With r2SCAN meta-GGA, we obtain for BaSr3Al2Nb2O12 (space group I4mm) an energy of formation of -3.2 eV/atom.
Calculations on LaHg5 (space group P6/mmm) with PET-OMat-S (machine-learned potential) (remark: doubtful: it relaxed to a cell whose proportions differ from the given one's by over 8%) yield an energy of formation of -0.1 eV/atom.
Calculations on HfRuPtSi2 (space group I-4m2) with DFT (PBEsol) yield an energy of formation of -0.8 eV/atom.
Calculations on CsBMo2O8 (space group P-3m1) with DFT (PBE) (remark: doubtful: it includes the strain energy of another functional's geometry) yield an energy of formation of -1.8 eV/atom.
Calculations on PbSi3C2Ge2 (space group R3m) with rev-vdW-DF2 yield an energy of formation of 0.2 eV/atom.
Calculations on Sn2HfZrO6 (space group P4/mmm) with DFT (PBEsol) yield an energy of formation of -2.5 eV/atom.
Calculations on CoNi3Ge2Si2 (space group Pm) with PET-OMat-S (machine-learned potential) yield an energy of formation of -0.4 eV/atom.
With DFT (PBE), we obtain for AlN (aluminum nitride) (space group F-43m) an energy of formation of -1.4 eV/atom. Experimentally, AlN (P63mc) has a formation enthalpy of -318 kJ/mol (298.15 K).
Calculations on Au5Cu (space group R32) with PBE+D3(BJ) (remark: doubtful: it includes the strain energy of another functional's geometry) yield an energy of formation of 0.0 eV/atom.
Calculations on MoIrCoNi (space group Pmmm) with DFT (PBE) yield an energy of formation of -0.1 eV/atom.
With DFT-LDA, we obtain for InSc3AlN5 (space group Cm) (remark: doubtful: it includes the strain energy of another functional's geometry) an energy of formation of -1.6 eV/atom.
Calculations on a nanosheet of AuSb with PBE+D3(BJ) (remark: doubtful: it includes the strain energy of another functional's geometry) yield an energy of formation of 0.6 eV/atom.
Calculations on TiSnP2I2 (space group Pm) with PBE+D3(BJ) yield an energy of formation of -0.4 eV/atom.
Calculations on Sc6ZnInC2 (space group P4/mmm) with MACE-MPA-0 (machine-learned potential) yield an energy of formation of -0.6 eV/atom.
Calculations on Pb3HfTi2O9 (space group Cmmm) with optB88-vdW (remark: doubtful: it includes the strain energy of another functional's geometry) yield an energy of formation of -2.7 eV/atom.
With DFT (PBE), we obtain for A15 Mo3Ge an energy of formation of -0.1 eV/atom. Experiment gives it a formation enthalpy of -21 kJ/mol, or -0.0544 eV/atom.
With optB88-vdW, we obtain for MgGe2PbO5 (space group P3m1) (remark: doubtful: it includes the strain energy of another functional's geometry) an energy of formation of -1.3 eV/atom.
With MACE-MPA-0+D3(BJ) (machine-learned potential), we obtain for Cd4Hg2SeS5 (space group P3m1) an energy of formation of -0.5 eV/atom.
With PBE+D3(BJ), we obtain for Ba2OI2 (space group Cmmm) (remark: doubtful: it includes the strain energy of another functional's geometry) an energy of formation of -2.2 eV/atom.
Calculations on SrCaHf2O6 (space group P4/mmm) with LAK (remark: doubtful: it includes the strain energy of another functional's geometry) yield an energy of formation of -3.7 eV/atom.
Calculations on InBP2 (space group P3m1) with DFT-LDA (remark: doubtful: it includes the strain energy of another functional's geometry) yield an energy of formation of 0.1 eV/atom.
Calculations on Fe7Al2Ga2 (space group P-6m2) with DFT (PBE) yield an energy of formation of -0.1 eV/atom.
Calculations on MgZn2Se3 (space group P3m1) with DFT (PBEsol) yield an energy of formation of -0.8 eV/atom.
Calculations on SrLaCuO4 (space group Cmcm) with r2SCAN meta-GGA yield an energy of formation of -2.5 eV/atom.
With r2SCAN meta-GGA, we obtain for SnGeC3 (space group R3m) an energy of formation of 1.0 eV/atom.
Calculations on Ni3Cu3Sn2 (space group Pm) with DFT-LDA yield an energy of formation of -0.1 eV/atom.
Calculations on RuCo6 (space group Cmcm) with r2SCAN meta-GGA (remark: doubtful: it includes the strain energy of another functional's geometry) yield an energy of formation of 0.3 eV/atom.
With DFT (PBE), we obtain for SnSiO4 (space group P2) (remark: doubtful: it includes the strain energy of another functional's geometry) an energy of formation of -2.0 eV/atom.
With DFT (PBEsol), we obtain for MgCdHfGeO6 (space group R3) an energy of formation of -2.4 eV/atom.
Calculations on MgZn2O3 (space group P3m1) (P3m1 order with 17% unlike pairs) with SevenNet-0+D3(BJ) (machine-learned potential) yield an energy of formation of -1.9 eV/atom.
Calculations on Cu2CrP2O8 (space group P-1) with PBE+U yield an energy of formation of -2.1 eV/atom.
Calculations on Cs2Cd2Cl3Br3 (space group Pmm2) with r2SCAN meta-GGA yield an energy of formation of -1.7 eV/atom.